First-principles data

Ni2CN [P4/mmm], on the lattice of V2CN / DFT-LDA / electronic DOS in a window of about ±0.2 eV centered on the Fermi energy 0.796 states/eV per atom / average Fermi velocity 3.357 10⁵ m/s / largest local spin magnetic moment μ_spin 0.000 Bohr magnetons
A15 Zr3Au / DFT (PBE) / electronic DOS in a window of about ±0.2 eV centered on the Fermi energy 1.086 states/eV per atom